trigonal Sc5AlN6 (space group P-3m1, trigonal), Cd-on-Sc substitution (CdSc) (site 3 of 3), substitution level 1/20 by SevenNet-l3i5+D3(BJ) (machine-learned potential) → substitution energy 5.9 eV
rhombohedral SnGe14Si (space group R3m, rhombohedral), neutral Cu interstitial defect (Cu_i), 48 atoms per supercell, pure elements as reference by WC (remark: doubtful: it includes the strain energy of another functional's geometry) → defect formation energy 1.8 eV
monoclinic CaLa2Ni4Ga2 (space group C2/m, monoclinic) by PET-OMat-S (machine-learned potential) → volume 20 Å³ per atom
orthorhombic InGaAs2 (space group C222, orthorhombic), neutral In-on-As antisite (InAs) (site 2 of 2), supercell of 24 atoms by N12 (remark: doubtful) → net spin moment of the cell 0.273 μB, largest spin moment on one atom 0.038 μB
orthorhombic RuIr5 (space group Cmmm, orthorhombic), (100) face, thickness t = 5.7 Å by rMS-RPBEl → density of states within about 0.2 eV of the Fermi level 1.158 states/eV per atom
orthorhombic TiHfCN (space group Pmm2, orthorhombic) by HSE06 hybrid DFT → density of states within about 0.4 eV of the Fermi level 0.219 states/eV per atom
Y2Ga3Al3 (space group R-3m) by r2SCAN meta-GGA → lattice constant a 6.192 Å, lattice constant c 27.89 Å, density 5.035 g/cm³, mean distance to the nearest neighbour 2.812 Å, shortest distance between two atoms 2.682 Å
orthorhombic Co2NiAgAl4 (space group Cmmm, orthorhombic), (100) face, thickness t = 15.1 Å by DFT-LDA → density of states within about 0.2 eV of the Fermi level 0.520 states/eV per atom
tetragonal BaZnAlSi2 (space group I-4m2, tetragonal), neutral missing Al atom (VAl), 25 atoms per supercell, pure elements as reference by DFT (PBEsol) → defect formation energy 0.2 eV
hexagonal Ti3IrRhIn3 (space group P-6, hexagonal), neutral missing Ti atom (VTi), 24 atoms per supercell, pure elements as reference by MACE-MPA-0 (machine-learned potential) → defect formation energy 2.3 eV
tetragonal WMo2Al (space group P42/mmc, tetragonal) by HSE06 hybrid DFT → elastic constant C33 521.8 GPa, elastic constant C44 117.9 GPa, Poisson's ratio (Hill average) 0.266, longitudinal speed of sound in a polycrystal 6.339 km/s, transverse speed of sound in a polycrystal 3.581 km/s, elastic Debye temperature 480.6 K
rhombohedral Ti2Fe3As2 (space group R3m, rhombohedral), Y-on-Ti substitution (YTi) (13-fold site), 7.14% Y-doped by r2SCAN meta-GGA → lattice constant a 4.025 Å, lattice constant c 19.56 Å, mean distance from the doped site to its 13 nearest neighbours 2.755 Å, change in volume per atom 1.714 %
tetragonal Li2O (lithia) (space group P42/mnm, tetragonal), (001) face, thickness t = 13.8 Å by rev-vdW-DF2 → ionization potential 5.1 eV
tetragonal Ga2Se5 (space group I4/m, tetragonal) by PET-MAD-S 1.6 (machine-learned potential) → volume 25 Å³ per atom
tetragonal TaV2Fe3 (space group P4/mmm, tetragonal), (110) face, thickness t = 9.9 Å by mBEEF (remark: doubtful: it includes the strain energy of another functional's geometry) → surface energy 2.8 J/m²
Mg2ZrTiO6 (space group R3) by SevenNet-0+D3(BJ) (machine-learned potential) → energy of formation -3.1 eV per atom
tetragonal Cs2CuBrCl6 (space group I4/mmm, tetragonal) by PET-OMAD-S (machine-learned potential) → lowest optical phonon at the zone centre (negative if imaginary) 30.78 cm⁻¹
tetragonal Si4CGe3 (space group P-4m2, tetragonal), neutral missing Ge atom (VGe) (site 1 of 2), 64 atoms per supercell, pure elements as reference by PET-MAD-S 1.6 (machine-learned potential) → defect formation energy 2.0 eV
HfNb6Mo2, film, in (001) orientation,, thickness: approx. 9 Å, indexing: ordered cell by DFT (PBEsol) → density of states within about 0.2 eV of the Fermi level 1.019 states/eV per atom
monoclinic In5GaAs5Sb (space group Cm, monoclinic) by HSE06 hybrid DFT → computed widest gap near the Fermi level 0.391 eV, computed gap between filled and empty levels 0.391 eV
Rh5CoAl4, (110) film, about 8 Å thick by DFT (PBEsol) → work function 4.8 eV
monoclinic SrCaZn2Sn2 (space group C2/m, monoclinic) by DFT (PBEsol) → lattice constant a 7.946 Å, lattice constant b 4.611 Å, density 5.460 g/cm³, mean distance to the nearest neighbour 2.872 Å, mean distance from Sr to its 14 nearest neighbours 3.591 Å
monoclinic ZnCdHg2S3Se (space group Pm, monoclinic) by r2SCAN meta-GGA (remark: doubtful) → hole mass (harmonic mean over directions) 0.184 m_e
tetragonal SrRhGe3 (space group I4mm, tetragonal), (100) face, thickness t = 8.8 Å by r2SCAN meta-GGA → computed band gap 0.0 eV
TaWCr2 (space group Fm-3m), (110) surface, 6.4 Å film by DFT (PBEsol) → density of states within about 0.2 eV of the Fermi level 1.361 states/eV per atom
hexagonal boron nitride, Ga-on-B substitution (GaB), 12.5% Ga-doped by MN15-L → computed widest gap near the Fermi level 2.765 eV, computed gap between filled and empty levels 2.765 eV [measured: undoped BN (hexagonal, P63/mmc): band gap = 5.96 eV (indirect)]
tetragonal Pd2AuIn2 (space group P4/mbm, tetragonal), (100) face, thickness t = 3.7 Å by WC → density of states within about 0.2 eV of the Fermi level 0.686 states/eV per atom
cubic NbCo4Cu (space group F-43m, cubic), neutral Co-on-Cu antisite (CoCu), 24 atoms per supercell, pure elements as reference by r²SCAN+rVV10 → defect formation energy -0.1 eV
tetragonal Mg2Pt6B (space group P4/mmm, tetragonal), neutral missing Pt atom (VPt) (14-fold site), supercell of 36 atoms by r²SCAN+rVV10 → density of states within about 0.4 eV of the Fermi level 0.483 states/eV per atom
tetragonal Ti2Ru (space group I4/mmm, tetragonal), (100) face, thickness t = 4.6 Å by r²SCAN+rVV10 → surface energy 3.1 J/m²
triclinic CaAg11Zn (space group P-1, triclinic), neutral missing Ag atom (VAg) (next to 9 Ag, 2 Ca and 1 Zn), 26 atoms per supercell, pure elements as reference by HSE06 hybrid DFT (remark: doubtful: it includes the strain energy of another functional's geometry) → defect formation energy 0.8 eV
MgCdZn2Se4 (space group Pmm2) by r2SCAN meta-GGA → lattice constant a 4.121 Å, lattice constant b 4.126 Å, lattice constant c 11.79 Å